Computed values

sandwich of non-crystalline HfO2 between TiN(001) slabs (oxygen content raised by 5.2 atoms per nm²), O atom (bonded to 5 Ti at 2.05 to 2.23 Å; 0.1 Å from the defect's centre; in the electrode's outer plane) at an N vacancy (in the electrode's outer plane) in a stack by LAK ΔSCF on r2SCAN geometries (remark: atoms' shifts narrowly missed their lab check; one small model of the interface; the stack has a lower, rebuilt form; atoms move off their sites; the shift's zero is unsure by a few tenths of an eV) => core-level O 1s binding-energy shift (relative to the mean line 3 to 5.5 Å from the metal in the amorphous HfO2 without the defect) 0.79 eV
amorphous InGaZnO4, O atom (neighbours Ga at 1.86 Å (which has 4 O), Zn at 2.03 Å (5 O), Zn at 2.05 Å (4 O), In at 2.21 Å (5 O); 2.35 Å from the defect) at interstitial H (charge -1; as H on metal; nearest metals Zn at 1.7 Å, In at 1.8 Å, Zn at 2.8 Å, In at 2.8 Å and Ga at 2.9 Å) by HSE06 ΔSCF on r2SCAN geometries (remark: not checked against measurements; a learned potential made the glass; usually not the lowest form at this charge; without the cell's charged background, about 0.2 eV higher per unit of positive charge) => core-level O 1s binding-energy shift (relative to its element's mean in the defect-free film) 0.20 eV
(101)-oriented α-cristobalite SiO2 with a single-silanol surface concentration of 4.9 × 10¹⁴ cm⁻², O atom (in C2H6InO3; bonded to H and O; accepting 2 H bonds from O, donating an H bond to O) of the adsorbed product of the step O-InMe2* + O3 → O-InMe(CH2-OOOH)* (earlier: InMe3 binds at O-H and loses Me as CH4), adsorbed at a surface density of 0.61 × 10¹⁴ per cm² by HSE06 ΔSCF on r2SCAN+rVV10 geometries (remark: not checked against measurements; the product may have lower forms) => core-level O 1s binding-energy shift (relative to O bonded to O in gaseous O3) -2.82 eV
a-In–Ga–Zn–O with cation ratio In:Ga:Zn = 1:1:2, O atom (neighbours Zn at 1.88 Å (which has 3 O), In at 2.12 Å (5 O), In at 2.19 Å (5 O); 2.44 Å from the defect) at an O vacancy (charge +2; the missing O was bonded to 1 In and 3 Zn; nearest metals In at 2.1 Å, Zn at 2.3 Å, Zn at 2.5 Å, Zn at 2.8 Å and Ga at 3.4 Å) by LAK ΔSCF on r2SCAN geometries (remark: not checked against measurements; a learned potential made the glass; without the cell's charged background, about 0.2 eV higher per unit of positive charge) => core-level O 1s binding-energy shift (relative to its element's mean in the defect-free film) -0.16 eV
amorphous HfO2 on amorphous SiO2, mean line of the regular O atoms inside the amorphous SiO2 in a stack by PBEsol ΔSCF on HSE06 geometries (remark: one small model of the interface; includes this model's interface dipole) => core-level O 1s binding-energy shift (relative to the mean line inside the amorphous HfO2) 1.71 eV
rutile GeO2 [P42/mnm], interstitial H, charge +1, atom: O with 1 H at 0.99 Å and 3 Ge at 2.01 to 2.06 Å, 1.0 Å from the defect by HSE06 ΔSCF on r2SCAN geometries (remark: such values missed their lab check) => core-level O 1s binding-energy shift (relative to the perfect crystal) 2.27 eV
bare Co(0001) slab, O atom (in CH3O2S; bonded to S, and to Co of the surface) of reacted MeSO3H (split into CH3O2S (on Co) and OH (on Co)), adsorbed at a surface density of 1.19 × 10¹⁴ per cm² by RPBE ΔSCF on r2SCAN+rVV10 geometries (remark: not checked against measurements; other products may be lower) => core-level O 1s binding-energy shift (relative to O bonded to S in gaseous MeSO3H, after adding the adsorbate-free surface's work function) -2.63 eV
rutile SnO2 [P42/mnm], Sc on Sn's site, charge -1, atom: O with 2 Sn at 2.02 to 2.04 Å and 1 Sc at 2.10 Å, 2.1 Å from the defect by PBEsol ΔSCF on r2SCAN geometries (remark: such values missed their lab check) => core-level O 1s binding-energy shift (relative to the perfect crystal) -0.83 eV
amorphous ternary oxide containing indium and zinc in a mole ratio of 2 to 1, O atom (of a hydroxyl; neighbours In at 2.21 Å (which has 6 O), In at 2.28 Å (6 O); H at 0.967 Å; 0.97 Å from the defect) at an O vacancy holding two H (charge +2; as one H on metal and a hydroxyl; the missing O was bonded to 2 In and 2 Zn; nearest metals In at 2.0 Å, Zn at 2.1 Å, In at 2.7 Å, Zn at 3.3 Å and Zn at 3.4 Å) by HSE06 ΔSCF on r2SCAN geometries (remark: a learned potential made the glass; without the cell's charged background, about 0.2 eV higher per unit of positive charge) => core-level O 1s binding-energy shift (relative to its element's mean in the defect-free film) 1.44 eV
a-In–Ga–Zn–O with cation ratio In:Ga:Zn = 4:1:1, O atom (of a hydroxyl; neighbours In at 2.11 Å (which has 5 O), In at 2.15 Å (5 O); H at 0.990 Å; 0.99 Å from the defect) at interstitial H (charge +1; as a hydroxyl; nearest metals In at 2.6 Å, In at 2.6 Å, In at 2.7 Å, In at 3.2 Å and In at 3.5 Å) by r2SCAN ΔSCF (remark: a learned potential made the glass; the structure isn't a minimum in HSE06; without the cell's charged background, about 0.2 eV higher per unit of positive charge) => core-level O 1s binding-energy shift (relative to its element's mean in the defect-free film) 1.07 eV
Cl-terminated Si(100)-(2×1) (one Cl per dimer atom), O atom (in C4H10AlO; bonded to C and Al) of reacted AlMe2(OiPr) (split into C4H10AlClO (with Cl from the slab, with no bond to the surface) and CH3 (on Si)), adsorbed at a surface density of 0.85 × 10¹⁴ per cm² by PBEsol ΔSCF on r2SCAN+rVV10 geometries (remark: not checked against measurements; other products may be lower) => core-level O 1s binding-energy shift (relative to O bonded to C and Al in gaseous AlMe2(OiPr)) -0.59 eV
atomistic model 2 of SiO2 on the (001) surface of silicon, O atom (bonded to 2 Si at 1.64 to 1.65 Å with an angle of 163°; 3.8 Å from the defect's centre; 2.4 Å into the amorphous SiO2 from the interface) at interstitial H (charge +1; 5.4 Å into the amorphous SiO2 from the interface) in a stack by HSE06 ΔSCF (remark: atoms' shifts narrowly missed their lab check; one small model of the interface) => core-level O 1s binding-energy shift (relative to the mean line inside the amorphous SiO2 without the defect) 0.75 eV